Relaxed structures from a DFT study of an adlayer of Al(CH3) on Ir(100)

They can include metastable forms and reference structures, such as a clean host or a free molecule. Learned potentials proposed many of the starting structures, and made any amorphous part.

A slab (Al8C8H24Ir80), relaxed in rev-vdW-DF2 with the first 48 atoms held:
120
Lattice="10.9144 0 0 0 10.9144 0 0 0 25" pbc="T T F"
Ir 0 0 6
Ir 2.729 0 6
Ir 5.457 0 6
Ir 8.186 0 6
Ir 0 2.729 6
Ir 2.729 2.729 6
Ir 5.457 2.729 6
Ir 8.186 2.729 6
Ir 0 5.457 6
Ir 2.729 5.457 6
Ir 5.457 5.457 6
Ir 8.186 5.457 6
Ir 0 8.186 6
Ir 2.729 8.186 6
Ir 5.457 8.186 6
Ir 8.186 8.186 6
Ir 1.364 1.364 7.929
Ir 4.093 1.364 7.929
Ir 6.822 1.364 7.929
Ir 9.55 1.364 7.929
Ir 1.364 4.093 7.929
Ir 4.093 4.093 7.929
Ir 6.822 4.093 7.929
Ir 9.55 4.093 7.929
Ir 1.364 6.822 7.929
Ir 4.093 6.822 7.929
Ir 6.822 6.822 7.929
Ir 9.55 6.822 7.929
Ir 1.364 9.55 7.929
Ir 4.093 9.55 7.929
Ir 6.822 9.55 7.929
Ir 9.55 9.55 7.929
Ir 0 0 9.859
Ir 2.729 0 9.859
Ir 5.457 0 9.859
Ir 8.186 0 9.859
Ir 0 2.729 9.859
Ir 2.729 2.729 9.859
Ir 5.457 2.729 9.859
Ir 8.186 2.729 9.859
Ir 0 5.457 9.859
Ir 2.729 5.457 9.859
Ir 5.457 5.457 9.859
Ir 8.186 5.457 9.859
Ir 0 8.186 9.859
Ir 2.729 8.186 9.859
Ir 5.457 8.186 9.859
Ir 8.186 8.186 9.859
Ir 1.362 1.364 11.793
Ir 6.824 1.364 11.793
Ir 4.093 4.091 11.793
Ir 9.55 4.095 11.793
Ir 1.367 6.821 11.793
Ir 6.819 6.822 11.793
Ir 9.55 9.548 11.793
Ir 4.093 9.552 11.793
Ir 4.093 1.364 11.851
Ir 9.55 1.364 11.851
Ir 1.364 4.093 11.851
Ir 6.822 4.093 11.851
Ir 4.093 6.821 11.851
Ir 9.55 6.822 11.851
Ir 1.364 9.55 11.851
Ir 6.822 9.55 11.851
Ir 2.727 0.002 13.688
Ir 5.459 0.001 13.688
Ir 2.727 2.727 13.688
Ir 5.459 2.727 13.688
Ir 8.187 2.73 13.688
Ir 10.913 2.73 13.688
Ir 0.002 5.459 13.688
Ir 2.73 5.455 13.688
Ir 5.456 5.455 13.688
Ir 8.184 5.459 13.688
Ir 0.002 8.184 13.688
Ir 2.73 8.187 13.688
Ir 5.456 8.188 13.688
Ir 8.184 8.184 13.688
Ir 8.187 10.913 13.688
Ir 10.913 10.913 13.688
Al 1.352 1.365 15.423
Al 6.834 1.364 15.423
Al 4.094 4.08 15.423
Al 9.55 4.105 15.423
Al 1.377 6.821 15.423
Al 6.809 6.822 15.423
Al 9.551 9.537 15.423
Al 4.093 9.562 15.423
C 1.249 1.372 17.387
C 6.934 1.36 17.387
C 4.099 3.978 17.387
C 9.546 4.207 17.387
C 1.477 6.817 17.387
C 6.706 6.829 17.387
C 9.557 9.435 17.387
C 4.089 9.664 17.387
H 7.988 1.333 17.706
H 0.194 1.391 17.704
H 4.117 2.924 17.705
H 9.519 5.262 17.705
H 2.531 6.792 17.706
H 5.651 6.847 17.704
H 9.572 8.38 17.705
H 4.06 10.718 17.705
H 1.718 0.475 17.819
H 6.427 0.481 17.813
H 1.748 2.256 17.812
H 6.472 2.262 17.816
H 8.666 3.702 17.814
H 10.447 3.745 17.817
H 3.203 4.448 17.819
H 4.984 4.476 17.812
H 0.972 5.936 17.813
H 7.176 5.933 17.82
H 1.013 7.717 17.817
H 7.203 7.714 17.812
H 3.211 9.156 17.814
H 4.991 9.203 17.817
H 8.662 9.907 17.819
H 10.443 9.931 17.812

A slab (Al8C8H24Ir80), relaxed in rev-vdW-DF2 with the first 48 atoms held:
120
Lattice="10.9144 0 0 0 10.9144 0 0 0 25" pbc="T T F"
Ir 0 0 6
Ir 2.729 0 6
Ir 5.457 0 6
Ir 8.186 0 6
Ir 0 2.729 6
Ir 2.729 2.729 6
Ir 5.457 2.729 6
Ir 8.186 2.729 6
Ir 0 5.457 6
Ir 2.729 5.457 6
Ir 5.457 5.457 6
Ir 8.186 5.457 6
Ir 0 8.186 6
Ir 2.729 8.186 6
Ir 5.457 8.186 6
Ir 8.186 8.186 6
Ir 1.364 1.364 7.929
Ir 4.093 1.364 7.929
Ir 6.822 1.364 7.929
Ir 9.55 1.364 7.929
Ir 1.364 4.093 7.929
Ir 4.093 4.093 7.929
Ir 6.822 4.093 7.929
Ir 9.55 4.093 7.929
Ir 1.364 6.822 7.929
Ir 4.093 6.822 7.929
Ir 6.822 6.822 7.929
Ir 9.55 6.822 7.929
Ir 1.364 9.55 7.929
Ir 4.093 9.55 7.929
Ir 6.822 9.55 7.929
Ir 9.55 9.55 7.929
Ir 0 0 9.859
Ir 2.729 0 9.859
Ir 5.457 0 9.859
Ir 8.186 0 9.859
Ir 0 2.729 9.859
Ir 2.729 2.729 9.859
Ir 5.457 2.729 9.859
Ir 8.186 2.729 9.859
Ir 0 5.457 9.859
Ir 2.729 5.457 9.859
Ir 5.457 5.457 9.859
Ir 8.186 5.457 9.859
Ir 0 8.186 9.859
Ir 2.729 8.186 9.859
Ir 5.457 8.186 9.859
Ir 8.186 8.186 9.859
Ir 1.363 1.353 11.812
Ir 4.105 1.378 11.823
Ir 6.815 1.353 11.789
Ir 9.551 1.36 11.845
Ir 1.362 4.093 11.841
Ir 4.101 4.093 11.778
Ir 6.819 4.093 11.843
Ir 9.541 4.094 11.779
Ir 1.364 6.833 11.814
Ir 4.104 6.807 11.824
Ir 6.813 6.832 11.79
Ir 9.551 6.826 11.846
Ir 9.568 9.55 11.815
Ir 4.078 9.55 11.805
Ir 6.827 9.55 11.84
Ir 1.357 9.55 11.865
Ir 2.752 0.019 13.685
Ir 8.175 0.004 13.684
Ir 2.74 2.736 13.67
Ir 5.458 2.722 13.68
Ir 8.181 2.727 13.674
Ir 10.898 2.743 13.674
Ir 2.74 5.448 13.674
Ir 10.899 5.443 13.674
Ir 5.457 5.462 13.683
Ir 8.18 5.46 13.674
Ir 2.752 8.168 13.688
Ir 5.455 8.188 13.651
Ir 8.174 8.181 13.684
Ir 5.456 10.913 13.652
Ir 0.007 0.011 13.783
Ir 0.007 8.176 13.785
Al 6.821 1.365 15.415
Al 1.357 1.585 15.441
Al 4.115 4.085 15.416
Al 9.495 4.095 15.417
Al 1.359 6.602 15.441
Al 6.815 6.824 15.415
Al 9.402 9.549 15.452
Al 1.582 9.552 15.456
C 6.785 1.236 17.375
C 1.28 1.869 17.389
C 4.24 4.012 17.376
C 9.232 4.121 17.366
C 1.305 6.323 17.39
C 6.725 6.982 17.371
C 9.33 9.541 17.419
C 2.075 9.591 17.367
H 2.841 10.373 17.481
H 1.188 2.949 17.579
H 8.149 4.071 17.567
H 1.083 5.262 17.585
H 6.286 7.959 17.63
H 2.545 8.638 17.642
H 6.264 0.312 17.672
H 3.915 3.03 17.75
H 5.288 4.158 17.68
H 7.805 1.201 17.787
H 0.404 1.37 17.831
H 6.259 2.085 17.832
H 9.616 5.048 17.819
H 6.093 6.2 17.815
H 7.723 6.922 17.832
H 9.838 8.658 17.837
H 8.283 9.52 17.756
H 9.804 10.439 17.844
H 2.175 1.509 17.913
H 9.709 3.269 17.87
H 3.632 4.783 17.869
H 2.264 6.56 17.872
H 0.524 6.929 17.874
H 1.258 9.794 18.072

A slab (Al10C10H30Ir80), relaxed in rev-vdW-DF2 with the first 48 atoms held:
130
Lattice="10.9144 0 0 0 10.9144 0 0 0 25" pbc="T T F"
Ir 0 0 6
Ir 2.729 0 6
Ir 5.457 0 6
Ir 8.186 0 6
Ir 0 2.729 6
Ir 2.729 2.729 6
Ir 5.457 2.729 6
Ir 8.186 2.729 6
Ir 0 5.457 6
Ir 2.729 5.457 6
Ir 5.457 5.457 6
Ir 8.186 5.457 6
Ir 0 8.186 6
Ir 2.729 8.186 6
Ir 5.457 8.186 6
Ir 8.186 8.186 6
Ir 1.364 1.364 7.929
Ir 4.093 1.364 7.929
Ir 6.822 1.364 7.929
Ir 9.55 1.364 7.929
Ir 1.364 4.093 7.929
Ir 4.093 4.093 7.929
Ir 6.822 4.093 7.929
Ir 9.55 4.093 7.929
Ir 1.364 6.822 7.929
Ir 4.093 6.822 7.929
Ir 6.822 6.822 7.929
Ir 9.55 6.822 7.929
Ir 1.364 9.55 7.929
Ir 4.093 9.55 7.929
Ir 6.822 9.55 7.929
Ir 9.55 9.55 7.929
Ir 0 0 9.859
Ir 2.729 0 9.859
Ir 5.457 0 9.859
Ir 8.186 0 9.859
Ir 0 2.729 9.859
Ir 2.729 2.729 9.859
Ir 5.457 2.729 9.859
Ir 8.186 2.729 9.859
Ir 0 5.457 9.859
Ir 2.729 5.457 9.859
Ir 5.457 5.457 9.859
Ir 8.186 5.457 9.859
Ir 0 8.186 9.859
Ir 2.729 8.186 9.859
Ir 5.457 8.186 9.859
Ir 8.186 8.186 9.859
Ir 6.824 1.348 11.798
Ir 1.362 1.367 11.753
Ir 4.094 1.364 11.826
Ir 9.547 1.363 11.82
Ir 1.366 4.094 11.82
Ir 4.09 4.109 11.799
Ir 6.821 4.092 11.825
Ir 9.553 4.09 11.753
Ir 1.382 6.821 11.798
Ir 6.808 6.834 11.834
Ir 9.55 6.823 11.824
Ir 1.365 9.548 11.824
Ir 4.106 9.537 11.835
Ir 9.532 9.553 11.796
Ir 4.089 6.817 11.864
Ir 6.825 9.554 11.864
Ir 0.01 0.015 13.642
Ir 2.701 0.026 13.645
Ir 0 2.729 13.638
Ir 2.713 2.716 13.649
Ir 8.202 2.741 13.649
Ir 8.213 5.431 13.645
Ir 10.904 5.444 13.644
Ir 10.913 8.187 13.648
Ir 5.457 2.728 13.651
Ir 5.452 0.026 13.758
Ir 8.205 0.019 13.766
Ir 2.709 5.437 13.762
Ir 5.463 5.43 13.759
Ir 2.703 8.191 13.762
Ir 8.212 8.181 13.756
Ir 5.456 8.184 13.859
Al 1.319 1.395 15.395
Al 6.85 1.601 15.434
Al 4.067 3.855 15.435
Al 9.595 4.066 15.395
Al 1.126 6.8 15.432
Al 9.786 9.581 15.433
Al 7.043 6.606 15.465
Al 4.067 6.793 15.483
Al 6.846 9.572 15.481
Al 3.878 9.775 15.467
C 1.101 1.514 17.344
C 9.816 3.961 17.345
C 6.939 1.907 17.378
C 3.999 3.543 17.378
C 7.382 6.345 17.387
C 0.803 6.765 17.373
C 10.088 9.678 17.376
C 3.593 10.116 17.386
H 3.629 0.291 17.537
C 4.058 6.712 17.46
H 10.633 6.83 17.541
C 6.783 9.493 17.456
H 0.027 1.514 17.569
H 3.947 2.458 17.551
H 7.045 2.988 17.555
H 10.891 3.958 17.564
H 7.251 5.279 17.631
H 8.433 6.609 17.582
H 0.256 9.762 17.552
H 1.524 2.453 17.724
H 9.393 3.028 17.737
H 2.587 9.769 17.667
H 7.811 1.403 17.823
H 3.107 4 17.828
H 1.148 5.824 17.825
H 3.161 6.206 17.829
H 4.92 6.151 17.832
H 6.038 8.749 17.755
H 9.605 10.565 17.812
H 1.561 0.69 17.897
H 6.038 1.568 17.908
H 4.881 3.929 17.907
H 9.364 4.795 17.89
H 1.283 7.6 17.904
H 4.077 7.71 17.913
H 9.732 8.791 17.915
H 7.741 9.19 17.89
H 6.497 10.451 17.902
H 6.764 6.931 18.072
H 4.312 9.668 18.076

A slab (Al10C10H30Ir80), relaxed in rev-vdW-DF2 with the first 48 atoms held:
130
Lattice="10.9144 0 0 0 10.9144 0 0 0 25" pbc="T T F"
Ir 0 0 6
Ir 2.729 0 6
Ir 5.457 0 6
Ir 8.186 0 6
Ir 0 2.729 6
Ir 2.729 2.729 6
Ir 5.457 2.729 6
Ir 8.186 2.729 6
Ir 0 5.457 6
Ir 2.729 5.457 6
Ir 5.457 5.457 6
Ir 8.186 5.457 6
Ir 0 8.186 6
Ir 2.729 8.186 6
Ir 5.457 8.186 6
Ir 8.186 8.186 6
Ir 1.364 1.364 7.929
Ir 4.093 1.364 7.929
Ir 6.822 1.364 7.929
Ir 9.55 1.364 7.929
Ir 1.364 4.093 7.929
Ir 4.093 4.093 7.929
Ir 6.822 4.093 7.929
Ir 9.55 4.093 7.929
Ir 1.364 6.822 7.929
Ir 4.093 6.822 7.929
Ir 6.822 6.822 7.929
Ir 9.55 6.822 7.929
Ir 1.364 9.55 7.929
Ir 4.093 9.55 7.929
Ir 6.822 9.55 7.929
Ir 9.55 9.55 7.929
Ir 0 0 9.859
Ir 2.729 0 9.859
Ir 5.457 0 9.859
Ir 8.186 0 9.859
Ir 0 2.729 9.859
Ir 2.729 2.729 9.859
Ir 5.457 2.729 9.859
Ir 8.186 2.729 9.859
Ir 0 5.457 9.859
Ir 2.729 5.457 9.859
Ir 5.457 5.457 9.859
Ir 8.186 5.457 9.859
Ir 0 8.186 9.859
Ir 2.729 8.186 9.859
Ir 5.457 8.186 9.859
Ir 8.186 8.186 9.859
Ir 6.822 4.086 11.748
Ir 4.092 1.345 11.792
Ir 9.552 1.345 11.792
Ir 1.365 1.388 11.796
Ir 6.822 1.35 11.83
Ir 1.364 4.115 11.788
Ir 4.092 4.094 11.82
Ir 9.552 4.094 11.82
Ir 1.365 6.798 11.823
Ir 4.085 6.831 11.819
Ir 6.822 6.831 11.834
Ir 9.559 6.83 11.819
Ir 1.365 9.538 11.829
Ir 4.109 9.559 11.844
Ir 6.822 9.555 11.824
Ir 9.535 9.559 11.843
Ir 0.003 2.73 13.644
Ir 2.726 2.73 13.644
Ir 5.465 2.734 13.636
Ir 8.179 2.734 13.636
Ir 5.48 5.429 13.641
Ir 8.164 5.429 13.641
Ir 0.018 0.029 13.666
Ir 2.712 0.029 13.668
Ir 0.003 8.181 13.72
Ir 2.727 8.181 13.722
Ir 5.443 0.018 13.776
Ir 8.201 0.017 13.776
Ir 2.736 5.444 13.757
Ir 10.907 5.445 13.759
Ir 5.455 8.181 13.758
Ir 8.189 8.181 13.757
Al 4.103 1.599 15.424
Al 9.541 1.597 15.424
Al 1.364 3.914 15.43
Al 6.823 4.03 15.39
Al 4.329 6.605 15.462
Al 9.312 6.606 15.462
Al 1.365 6.926 15.458
Al 3.86 9.586 15.455
Al 6.824 9.553 15.473
Al 9.789 9.585 15.455
C 6.833 3.717 17.331
C 4.101 1.893 17.368
C 9.542 1.867 17.372
C 1.355 3.756 17.39
C 4.689 6.4 17.39
C 8.946 6.423 17.392
C 1.374 6.965 17.432
C 6.83 9.489 17.448
C 3.455 9.737 17.382
C 10.238 9.726 17.372
H 0.273 10.284 17.422
H 6.831 2.629 17.481
H 4.143 2.976 17.549
H 5.781 6.38 17.521
H 7.853 6.38 17.514
H 2.495 10.273 17.456
H 9.496 2.946 17.57
H 1.343 2.693 17.666
H 4.292 5.435 17.74
H 8.669 1.399 17.849
H 10.447 1.473 17.848
H 5.953 4.127 17.837
H 7.723 4.122 17.822
H 0.47 4.23 17.836
H 2.246 4.211 17.844
H 9.362 5.476 17.768
H 2.235 6.43 17.845
H 1.419 8.003 17.782
H 10.411 8.747 17.825
H 5.959 8.942 17.831
H 7.726 8.983 17.828
H 4.975 1.436 17.853
H 3.196 1.504 17.85
H 0.475 6.503 17.853
H 3.323 8.76 17.854
H 6.808 10.506 17.875
H 4.293 7.183 18.044
H 9.316 7.231 18.031
H 4.202 10.294 17.956
H 9.497 10.258 17.977

A slab (Al10C10H30Ir80), relaxed in rev-vdW-DF2 with the first 48 atoms held:
130
Lattice="10.9144 0 0 0 10.9144 0 0 0 25" pbc="T T F"
Ir 0 0 6
Ir 2.729 0 6
Ir 5.457 0 6
Ir 8.186 0 6
Ir 0 2.729 6
Ir 2.729 2.729 6
Ir 5.457 2.729 6
Ir 8.186 2.729 6
Ir 0 5.457 6
Ir 2.729 5.457 6
Ir 5.457 5.457 6
Ir 8.186 5.457 6
Ir 0 8.186 6
Ir 2.729 8.186 6
Ir 5.457 8.186 6
Ir 8.186 8.186 6
Ir 1.364 1.364 7.929
Ir 4.093 1.364 7.929
Ir 6.822 1.364 7.929
Ir 9.55 1.364 7.929
Ir 1.364 4.093 7.929
Ir 4.093 4.093 7.929
Ir 6.822 4.093 7.929
Ir 9.55 4.093 7.929
Ir 1.364 6.822 7.929
Ir 4.093 6.822 7.929
Ir 6.822 6.822 7.929
Ir 9.55 6.822 7.929
Ir 1.364 9.55 7.929
Ir 4.093 9.55 7.929
Ir 6.822 9.55 7.929
Ir 9.55 9.55 7.929
Ir 0 0 9.859
Ir 2.729 0 9.859
Ir 5.457 0 9.859
Ir 8.186 0 9.859
Ir 0 2.729 9.859
Ir 2.729 2.729 9.859
Ir 5.457 2.729 9.859
Ir 8.186 2.729 9.859
Ir 0 5.457 9.859
Ir 2.729 5.457 9.859
Ir 5.457 5.457 9.859
Ir 8.186 5.457 9.859
Ir 0 8.186 9.859
Ir 2.729 8.186 9.859
Ir 5.457 8.186 9.859
Ir 8.186 8.186 9.859
Ir 4.093 4.088 11.743
Ir 1.366 1.348 11.784
Ir 6.82 1.348 11.784
Ir 4.093 1.382 11.789
Ir 9.55 1.355 11.836
Ir 1.357 4.097 11.82
Ir 6.829 4.097 11.82
Ir 9.55 4.113 11.793
Ir 1.347 6.837 11.827
Ir 4.093 6.801 11.793
Ir 6.839 6.837 11.827
Ir 4.093 9.55 11.801
Ir 6.825 9.55 11.843
Ir 1.361 9.55 11.842
Ir 9.55 6.828 11.869
Ir 9.55 9.536 11.854
Ir 0.004 2.731 13.646
Ir 2.738 2.732 13.632
Ir 5.447 2.733 13.632
Ir 8.182 2.73 13.646
Ir 2.752 5.432 13.636
Ir 5.434 5.432 13.636
Ir 0.031 0.029 13.743
Ir 2.751 0.024 13.662
Ir 5.435 0.024 13.663
Ir 8.155 0.029 13.743
Ir 2.758 8.169 13.661
Ir 5.428 8.169 13.661
Ir 0.006 5.44 13.759
Ir 8.18 5.44 13.76
Ir 0.039 8.202 13.893
Ir 8.148 8.202 13.898
Al 1.391 1.584 15.421
Al 6.791 1.584 15.421
Al 9.549 3.87 15.432
Al 4.092 4.036 15.386
Al 1.592 6.609 15.454
Al 6.593 6.609 15.455
Al 9.552 6.812 15.511
Al 1.674 9.559 15.462
Al 6.513 9.559 15.463
Al 9.55 9.793 15.496
C 4.089 3.713 17.324
C 2.289 9.562 17.339
C 5.923 9.551 17.348
C 1.387 1.776 17.379
C 6.774 1.775 17.379
C 9.543 3.678 17.392
C 1.837 6.334 17.39
C 6.329 6.324 17.388
C 9.55 10.237 17.418
H 9.489 0.419 17.486
H 4.043 2.624 17.459
C 9.576 7.029 17.479
H 2.918 8.674 17.484
H 5.251 8.692 17.477
H 2.94 10.437 17.466
H 5.322 10.454 17.518
H 1.265 2.841 17.623
H 6.963 2.827 17.63
H 2.915 6.326 17.613
H 5.247 6.287 17.592
H 9.511 2.611 17.656
H 1.428 5.35 17.666
H 6.758 5.35 17.669
H 2.329 1.442 17.831
H 5.799 1.505 17.803
H 3.222 4.147 17.834
H 4.997 4.072 17.819
H 10.446 4.107 17.846
H 8.67 4.165 17.848
H 8.651 7.51 17.818
H 10.401 7.694 17.76
H 0.568 1.22 17.854
H 7.538 1.162 17.874
H 10.464 9.92 17.934
H 9.695 6.096 18.04
H 1.369 7.086 18.033
H 6.763 7.087 18.041
H 8.698 9.814 17.964
H 6.699 9.505 18.122
H 1.529 9.582 18.131

A slab (Al10C10H30Ir80), relaxed in rev-vdW-DF2 with the first 48 atoms held:
130
Lattice="10.9144 0 0 0 10.9144 0 0 0 25" pbc="T T F"
Ir 0 0 6
Ir 2.729 0 6
Ir 5.457 0 6
Ir 8.186 0 6
Ir 0 2.729 6
Ir 2.729 2.729 6
Ir 5.457 2.729 6
Ir 8.186 2.729 6
Ir 0 5.457 6
Ir 2.729 5.457 6
Ir 5.457 5.457 6
Ir 8.186 5.457 6
Ir 0 8.186 6
Ir 2.729 8.186 6
Ir 5.457 8.186 6
Ir 8.186 8.186 6
Ir 1.364 1.364 7.929
Ir 4.093 1.364 7.929
Ir 6.822 1.364 7.929
Ir 9.55 1.364 7.929
Ir 1.364 4.093 7.929
Ir 4.093 4.093 7.929
Ir 6.822 4.093 7.929
Ir 9.55 4.093 7.929
Ir 1.364 6.822 7.929
Ir 4.093 6.822 7.929
Ir 6.822 6.822 7.929
Ir 9.55 6.822 7.929
Ir 1.364 9.55 7.929
Ir 4.093 9.55 7.929
Ir 6.822 9.55 7.929
Ir 9.55 9.55 7.929
Ir 0 0 9.859
Ir 2.729 0 9.859
Ir 5.457 0 9.859
Ir 8.186 0 9.859
Ir 0 2.729 9.859
Ir 2.729 2.729 9.859
Ir 5.457 2.729 9.859
Ir 8.186 2.729 9.859
Ir 0 5.457 9.859
Ir 2.729 5.457 9.859
Ir 5.457 5.457 9.859
Ir 8.186 5.457 9.859
Ir 0 8.186 9.859
Ir 2.729 8.186 9.859
Ir 5.457 8.186 9.859
Ir 8.186 8.186 9.859
Ir 9.54 1.339 11.806
Ir 1.373 1.375 11.818
Ir 4.103 1.365 11.848
Ir 6.816 1.374 11.843
Ir 1.374 4.118 11.807
Ir 4.099 4.083 11.843
Ir 6.812 4.092 11.848
Ir 9.542 4.082 11.818
Ir 1.361 6.801 11.781
Ir 4.098 6.81 11.83
Ir 6.827 6.804 11.785
Ir 9.551 6.838 11.796
Ir 1.364 9.534 11.797
Ir 4.088 9.568 11.785
Ir 6.817 9.562 11.83
Ir 9.553 9.571 11.781
Ir 0 2.729 13.631
Ir 0 8.186 13.634
Ir 2.722 8.187 13.636
Ir 5.457 8.186 13.639
Ir 8.193 8.185 13.635
Ir 2.705 2.744 13.733
Ir 8.21 2.713 13.732
Ir 2.707 5.479 13.747
Ir 5.489 5.484 13.747
Ir 8.206 5.482 13.669
Ir 10.902 5.474 13.67
Ir 0.012 10.897 13.669
Ir 2.709 10.89 13.67
Ir 5.427 10.888 13.748
Ir 8.208 10.893 13.748
Ir 5.458 2.729 13.93
Al 9.775 1.46 15.432
Al 1.141 3.996 15.432
Al 1.343 7.003 15.414
Al 6.837 7.049 15.42
Al 4.077 9.323 15.42
Al 9.57 9.367 15.414
Al 6.812 1.141 15.494
Al 3.825 1.341 15.479
Al 7.093 4.117 15.479
Al 4.104 4.317 15.494
H 2.336 0.74 17.409
C 3.315 1.247 17.385
C 10.07 1.393 17.377
C 0.861 4.055 17.38
C 7.628 4.216 17.377
H 8.596 4.745 17.385
C 1.321 7.231 17.366
C 6.867 7.322 17.368
C 4.038 9.046 17.367
C 9.581 9.136 17.366
C 6.7 0.945 17.458
H 0.226 1.193 17.54
C 4.219 4.53 17.456
H 10.705 4.246 17.554
H 4.072 7.964 17.556
H 9.578 8.062 17.59
H 1.319 8.305 17.593
H 6.826 8.403 17.56
H 4.505 5.572 17.667
H 6.379 10.831 17.68
H 3.189 2.247 17.814
H 7.788 3.216 17.796
H 0.424 6.788 17.817
H 2.206 6.789 17.844
H 7.788 6.932 17.819
H 3.118 9.439 17.815
H 8.695 9.581 17.838
H 10.477 9.575 17.824
H 9.512 0.595 17.87
H 5.961 1.63 17.896
H 9.822 2.342 17.866
H 1.122 3.106 17.861
H 4.984 3.876 17.895
H 1.417 4.855 17.87
H 6.016 6.858 17.88
H 4.89 9.503 17.884
H 4 0.686 18.028
H 7.652 1.111 17.972
H 3.277 4.335 17.977
H 6.943 4.756 18.038

A slab (Al11C11H33Ir80), relaxed in rev-vdW-DF2 with the first 48 atoms held:
135
Lattice="10.9144 0 0 0 10.9144 0 0 0 25" pbc="T T F"
Ir 0 0 6
Ir 2.729 0 6
Ir 5.457 0 6
Ir 8.186 0 6
Ir 0 2.729 6
Ir 2.729 2.729 6
Ir 5.457 2.729 6
Ir 8.186 2.729 6
Ir 0 5.457 6
Ir 2.729 5.457 6
Ir 5.457 5.457 6
Ir 8.186 5.457 6
Ir 0 8.186 6
Ir 2.729 8.186 6
Ir 5.457 8.186 6
Ir 8.186 8.186 6
Ir 1.364 1.364 7.929
Ir 4.093 1.364 7.929
Ir 6.822 1.364 7.929
Ir 9.55 1.364 7.929
Ir 1.364 4.093 7.929
Ir 4.093 4.093 7.929
Ir 6.822 4.093 7.929
Ir 9.55 4.093 7.929
Ir 1.364 6.822 7.929
Ir 4.093 6.822 7.929
Ir 6.822 6.822 7.929
Ir 9.55 6.822 7.929
Ir 1.364 9.55 7.929
Ir 4.093 9.55 7.929
Ir 6.822 9.55 7.929
Ir 9.55 9.55 7.929
Ir 0 0 9.859
Ir 2.729 0 9.859
Ir 5.457 0 9.859
Ir 8.186 0 9.859
Ir 0 2.729 9.859
Ir 2.729 2.729 9.859
Ir 5.457 2.729 9.859
Ir 8.186 2.729 9.859
Ir 0 5.457 9.859
Ir 2.729 5.457 9.859
Ir 5.457 5.457 9.859
Ir 8.186 5.457 9.859
Ir 0 8.186 9.859
Ir 2.729 8.186 9.859
Ir 5.457 8.186 9.859
Ir 8.186 8.186 9.859
Ir 6.826 1.345 11.779
Ir 1.36 1.385 11.778
Ir 4.093 1.364 11.81
Ir 9.549 1.364 11.811
Ir 1.367 4.091 11.848
Ir 4.082 4.106 11.818
Ir 6.822 4.095 11.815
Ir 9.571 4.093 11.774
Ir 1.381 6.807 11.814
Ir 4.092 6.822 11.839
Ir 6.806 6.837 11.812
Ir 9.552 6.82 11.817
Ir 1.364 9.547 11.813
Ir 4.103 9.538 11.817
Ir 9.528 9.549 11.773
Ir 6.82 9.554 11.846
Ir 2.705 0.016 13.625
Ir 5.479 2.715 13.629
Ir 8.193 2.732 13.631
Ir 8.201 5.443 13.629
Ir 10.9 8.198 13.631
Ir 10.905 10.909 13.624
Ir 5.445 0.025 13.735
Ir 8.196 0.011 13.737
Ir 2.741 2.704 13.738
Ir 10.904 2.716 13.729
Ir 5.479 5.448 13.738
Ir 10.901 5.457 13.738
Ir 2.71 8.203 13.745
Ir 8.199 8.183 13.731
Ir 2.737 5.456 13.842
Ir 5.45 8.19 13.831
Al 1.286 1.169 15.412
Al 6.881 1.56 15.417
Al 9.374 4.075 15.412
Al 9.727 9.56 15.411
Al 4.322 3.885 15.454
Al 1.374 4.059 15.462
Al 7.058 6.636 15.452
Al 4.092 6.831 15.49
Al 1.138 7.005 15.453
Al 6.816 9.573 15.458
Al 3.873 9.796 15.46
C 0.837 1.008 17.32
C 3.454 10.202 17.344
C 7.202 1.65 17.357
C 4.783 3.684 17.357
C 1.712 3.894 17.406
C 9.415 4.094 17.383
C 7.404 6.511 17.387
C 0.843 7.111 17.398
C 9.679 9.477 17.38
C 6.468 9.584 17.406
H 3.538 0.38 17.473
H 10.794 1.522 17.489
H 5.861 3.858 17.456
H 8.493 6.468 17.523
C 4.051 6.874 17.468
H 2.41 9.928 17.539
H 0.679 10.868 17.544
H 8.028 0.975 17.621
H 7.509 2.663 17.625
H 2.397 3.063 17.583
H 10.674 7.158 17.565
H 4.585 2.648 17.673
H 9.073 8.626 17.711
H 5.814 8.744 17.655
H 5.94 10.497 17.681
H 9.786 3.14 17.779
H 8.418 4.256 17.798
H 2.208 4.788 17.787
H 10.056 4.902 17.758
H 6.977 5.589 17.803
H 3.727 7.85 17.841
H 1.292 8.023 17.814
H 10.678 9.338 17.8
H 9.265 10.397 17.812
H 3.336 6.144 17.854
H 5.025 6.638 17.91
H 1.571 1.386 18.036
H 6.338 1.399 17.982
H 0.817 3.72 18.008
H 1.225 6.268 17.976
H 7.03 7.345 17.982
H 7.364 9.523 18.027
H 4.269 4.351 18.051
H 4.074 9.735 18.111
